Computed values

| Compound | Symmetry | Method | Remark | Formation enthalpy [eV/atom] |
|---|---|---|---|---|
| MgCd4Se2Te3 | Cm, #8 | TM | doubtful: it includes the strain energy of another functional's geometry | -0.5 |